Compound, Case, Method, Remark, Result
gaseous RhCl, name: rhodium monochloride, ωB97M-V//ωB97X-D3(BJ), -, Rh 4d character of the orbital vacated on vertical ionization 50 %; Cl 3p character of the orbital vacated on vertical ionization 49 %; rms radius of the hole orbital for vertical ionization 1.6 Å
gaseous Rh(SiH3)(CO)3, name: tricarbonyl(silyl)rhodium, ωB97M-V//ωB97X-D3(BJ), -, Rh 4d character of the orbital vacated on vertical ionization 78 %; Rh 5s character of the orbital vacated on vertical ionization 12 %; Si 3p character of the orbital vacated on vertical ionization 6 %; rms radius of the hole orbital for vertical ionization 1.3 Å
gaseous RhFCl2, name: dichlorofluororhodium, ωB97M-V//ωB97X-D3(BJ), -, Rh 4d character of the orbital vacated on vertical ionization 52 %; Cl 3p character of the orbital vacated on vertical ionization 45 %; rms radius of the hole orbital for vertical ionization 1.5 Å
gaseous Rh(NH2)(chd), "name: amido(1,3-cyclohexadiene)rhodium", ωB97M-V//ωB97X-D3(BJ), -, Rh 4d character of the orbital vacated on vertical ionization 72 %; N 2p character of the orbital vacated on vertical ionization 9 %; C 2p character of the orbital vacated on vertical ionization 8 %; Rh 5s character of the orbital vacated on vertical ionization 8 %; rms radius of the hole orbital for vertical ionization 1.4 Å
gaseous Rh(acac), name: (acetylacetonato)rhodium, ωB97M-V//ωB97X-D3(BJ), a ground state's spin is unsure; spin-contaminated, Rh 4d character of the orbital vacated on vertical ionization 85 %; Rh 5s character of the orbital vacated on vertical ionization 6 %; O 2p character of the orbital vacated on vertical ionization 6 %; rms radius of the hole orbital for vertical ionization 1.2 Å
gaseous RhCp(PH3), name: (cyclopentadienyl)(phosphine)rhodium, ωB97M-V//ωB97X-D3(BJ), a ground state's spin is unsure, Rh 4d character of the orbital vacated on vertical ionization 41 %; C 2p character of the orbital vacated on vertical ionization 34 %; Rh 5s character of the orbital vacated on vertical ionization 14 %; P 3p character of the orbital vacated on vertical ionization 5 %; rms radius of the hole orbital for vertical ionization 1.9 Å
gaseous RhH2F, name: fluorodihydridorhodium, ωB97M-V//ωB97X-D3(BJ), "a species has a lower, rearranged form", Rh 4d character of the orbital vacated on vertical ionization 81 %; F 2p character of the orbital vacated on vertical ionization 18 %; rms radius of the hole orbital for vertical ionization 1.2 Å
gaseous Rh(acac)2, name: bis(acetylacetonato)rhodium, ωB97M-V//ωB97X-D3(BJ), -, Rh 4d character of the orbital vacated on vertical ionization 44 %; O 2p character of the orbital vacated on vertical ionization 31 %; C 2p character of the orbital vacated on vertical ionization 23 %; rms radius of the hole orbital for vertical ionization 2.2 Å
gaseous Rh(acac)(C2H4), name: (acetylacetonato)(ethylene)rhodium, ωB97M-V//ωB97X-D3(BJ), -, Rh 4d character of the orbital vacated on vertical ionization 86 %; Rh 5s character of the orbital vacated on vertical ionization 6 %; O 2p character of the orbital vacated on vertical ionization 4 %; rms radius of the hole orbital for vertical ionization 1.2 Å
gaseous Rh(thd)(CO)2, "name: dicarbonyl(2,2,6,6-tetramethyl-3,5-heptanedionato)rhodium", ωB97M-V//ωB97X-D3(BJ), -, Rh 4d character of the orbital vacated on vertical ionization 79 %; Rh 5s character of the orbital vacated on vertical ionization 12 %; O 2p character of the orbital vacated on vertical ionization 5 %; rms radius of the hole orbital for vertical ionization 1.2 Å